DFT results

Ti2GeC in R-3m / HSE06 / ΔHf -0.85 eV/atom
BaZrAs2O8 in P-3m1 / HSE06 / ΔHf -2.28 eV/atom